{"compound": "triclinic KHg2PdBr8", "space_group": "P-1", "method": "r2SCAN+rVV10", "net magnetic moment [μB per atom]": 0.0}
{"compound": "orthorhombic GeS2", "method": "r2SCAN+rVV10", "bulk modulus [GPa]": 23, "measured": "GeS2 (amorphous): bulk modulus 13.5 GPa"}
{"compound": "Mg5Ag6Au", "space_group": "Immm", "method": "DFT-r2SCAN", "calculated band gap with spin-orbit coupling [eV]": 0.00}
{"compound": "Ce6MnSi2S14", "space_group": "P3", "method": "DFT-r2SCAN", "magnetisation [T]": 0.24}